Calculated properties

According to r²SCAN+D3(BJ)-ATM, Si substituting for In (6-fold site) in Ba2In2O5 in Ima2 (1 in 8) has a substitution energy of -1.67 eV.